Calculated properties

HSE06 gives the lanthanum yttrium scandium oxide La₅YSc₂O₁₂ (P1, #1) a ρ of 5.535 g/cm^3, an average nearest-neighbor distance ⟨d_NN⟩ of 2.206 Å, an a-axis length of 6.814 Å, a b-axis length of 6.854 Å, a c-axis lattice parameter of 6.863 Å and an average distance from Y to its 6 nearest neighbors of 2.313 Å.
r²SCAN predicts that the titanium aluminum carbide Ti₆Al₂C (P4/mmm, #123) has a ρ of 4.227 g/cm^3, an average nearest-neighbor distance ⟨d_NN⟩ of 2.428 Å, an a-axis length of 4.148 Å, a c-axis lattice parameter of 8.064 Å and a ⟨d⟩ from the Al site to its 12 NNs of 2.906 Å.
r²SCAN predicts that intermetallic WTi (Fd3̄m, #227) has a ρ of 11.99 g/cm^3, an average nearest-neighbor distance ⟨d_NN⟩ of 2.752 Å, an a-axis length of 6.355 Å and a ⟨d⟩ from the Ti site to its 8 NNs of 2.752 Å.
HSE06 predicts that Ca₂BiSbO₆ (R3̄, #148) has a ρ of 5.996 g/cm^3, an average nearest-neighbor distance ⟨d_NN⟩ of 2.093 Å, an a-axis length of 5.860 Å, a c-axis lattice parameter of 14.16 Å and a ⟨d⟩ from the Ca site to its 3 NNs of 2.314 Å.
r²SCAN predicts that VTi3 (Fm-3m) has a ρ of 4.758 g/cm^3, an average nearest-neighbor distance ⟨d_NN⟩ of 2.804 Å, an a-axis length of 6.476 Å and a ⟨d⟩ from the Ti site to its 8 NNs of 2.804 Å.
r²SCAN predicts that BaSrBi2B2S8 (Cm) has a ρ of 4.430 g/cm^3, an average nearest-neighbor distance ⟨d_NN⟩ of 2.197 Å, an a-axis length of 14.82 Å, a b-axis length of 6.235 Å, a c-axis lattice parameter of 7.630 Å and a lattice angle β of the conventional cell of 101.6 °.
r²SCAN gives Ga₂B₂AsSb₃ (R3m, #160) a ρ of 5.713 g/cm^3, an average nearest-neighbor distance ⟨d_NN⟩ of 2.306 Å, an a-axis length of 3.932 Å, a c-axis lattice parameter of 39.16 Å and a ⟨d⟩ from the B site to its 4 NNs of 2.333 Å.
r²SCAN gives intermetallic CuInSn (P4/nmm, #129) a ρ of 7.678 g/cm^3, an average nearest-neighbor distance ⟨d_NN⟩ of 2.750 Å, an a-axis length of 4.485 Å, a c-axis lattice parameter of 6.388 Å and a minimum pair distance r_min around Sn sites of 2.744 Å.
PBEsol predicts that the hafnium cobalt phosphide HfCoP (P6̄m2, #187) has a ρ of 10.65 g/cm^3, an average nearest-neighbor distance ⟨d_NN⟩ of 2.366 Å, an a-axis length of 3.754 Å, a c-axis lattice parameter of 3.430 Å and a ⟨d⟩ from the Co site to its 3 NNs of 2.167 Å.
r²SCAN predicts that Ag2Ga2S3Te (C2) has a ρ of 5.104 g/cm^3, an average nearest-neighbor distance ⟨d_NN⟩ of 2.399 Å, an a-axis length of 12.12 Å, a b-axis length of 5.798 Å, a c-axis lattice parameter of 6.045 Å and a lattice angle β of the conventional cell of 117.5 °.
r²SCAN predicts that Ba2SrWO6 (Fm-3m) has a ρ of 6.680 g/cm^3, an average nearest-neighbor distance ⟨d_NN⟩ of 2.194 Å, an a-axis length of 8.611 Å and a ⟨d⟩ from the W site to its 6 NNs of 1.921 Å.
r²SCAN gives the calcium aluminum tin germanide Ca₂AlSn₃Ge₄ (Cm, #8) a ρ of 4.970 g/cm^3, an average nearest-neighbor distance ⟨d_NN⟩ of 2.785 Å, an a-axis length of 15.77 Å, a b-axis length of 4.606 Å, a c-axis lattice parameter of 8.052 Å and a lattice angle β of the conventional cell of 120.5 °.
HSE06 predicts that K₃MgZnBiO₆ (C2, #5) has a ρ of 5.184 g/cm^3, an average nearest-neighbor distance ⟨d_NN⟩ of 2.265 Å, an a-axis length of 5.572 Å, a b-axis length of 9.676 Å, a c-axis lattice parameter of 6.355 Å and a lattice angle β of the conventional cell of 106.8 °.
r²SCAN predicts that ZnBeSi₂As₄ (I4̄, #82) has a ρ of 4.427 g/cm^3, an average nearest-neighbor distance ⟨d_NN⟩ of 2.319 Å, an a-axis length of 5.464 Å, a c-axis lattice parameter of 10.81 Å and a ⟨d⟩ from the Zn site to its 4 NNs of 2.424 Å.
r²SCAN predicts that In₂NSb (R3m, #160) has a ρ of 6.290 g/cm^3, an average nearest-neighbor distance ⟨d_NN⟩ of 2.349 Å, an a-axis length of 3.956 Å, a c-axis lattice parameter of 21.35 Å and a ⟨d⟩ from the Sb site to its 4 NNs of 2.799 Å.
r²SCAN predicts that the gold silicide Au₇Si (Fm3̄m, #225) has a ρ of 16.88 g/cm^3, an average nearest-neighbor distance ⟨d_NN⟩ of 2.903 Å, an a-axis length of 8.211 Å and a ⟨d⟩ from the Au site to its 12 NNs of 2.903 Å.
PBEsol gives intermetallic Hf₄IrAu (P4/mmm, #123) a ρ of 15.99 g/cm^3, an average nearest-neighbor distance ⟨d_NN⟩ of 2.874 Å, an a-axis length of 3.229 Å, a c-axis lattice parameter of 10.99 Å and a mean distance between the Hf site and its first-shell neighbors of 3.057 Å.
r²SCAN predicts that Rb₃TeH (Pm3̄m, #221) has a ρ of 3.631 g/cm^3, an average nearest-neighbor distance ⟨d_NN⟩ of 3.035 Å, an a-axis length of 5.605 Å and a ⟨d⟩ from the Rb site to its 2 NNs of 2.802 Å.
r²SCAN gives ordered Al₀.₂₅In₀.₇₅Te (I422, #97) a ρ of 5.705 g/cm^3, an average nearest-neighbor distance ⟨d_NN⟩ of 3.016 Å, an a-axis length of 8.473 Å, a c-axis lattice parameter of 7.150 Å, an average distance from In to its 4 nearest neighbors of 3.079 Å and an average distance from Al to its 4 nearest neighbors of 3.577 Å.
r²SCAN gives NaCd₂InSeS₃ (Cm, #8) a ρ of 4.158 g/cm^3, an average nearest-neighbor distance ⟨d_NN⟩ of 2.536 Å, an a-axis length of 8.631 Å, a b-axis length of 8.721 Å, a c-axis lattice parameter of 7.113 Å and a lattice angle β of the conventional cell of 126.7 °.
HSE06 gives La6Cu2SiGeSe14 (P3) a ρ of 5.842 g/cm^3, an average nearest-neighbor distance ⟨d_NN⟩ of 2.508 Å, an a-axis length of 10.77 Å, a c-axis lattice parameter of 6.132 Å, an average distance from Si to its 4 nearest neighbors of 2.275 Å and an average distance from Ge to its 4 nearest neighbors of 2.356 Å.
r²SCAN predicts that L12 Au3Ni (Pm-3m) has a ρ of 17.08 g/cm^3, an average nearest-neighbor distance ⟨d_NN⟩ of 2.816 Å, an a-axis length of 3.983 Å and a ⟨d⟩ from the Ni site to its 12 NNs of 2.816 Å.
r²SCAN predicts that CaZn₂H₃O₃F₃ (Cm, #8) has a ρ of 3.509 g/cm^3, an average nearest-neighbor distance ⟨d_NN⟩ of 1.444 Å, an a-axis length of 5.632 Å, a b-axis length of 9.752 Å, a c-axis lattice parameter of 5.182 Å and a lattice angle β of the conventional cell of 112.0 °.
r²SCAN predicts that Al3InP2As2 (Pmm2) has a ρ of 3.699 g/cm^3, an average nearest-neighbor distance ⟨d_NN⟩ of 2.432 Å, an a-axis length of 4.005 Å, a b-axis length of 4.018 Å, a c-axis lattice parameter of 11.37 Å and a ⟨d⟩ from the In site to its 4 NNs of 2.567 Å.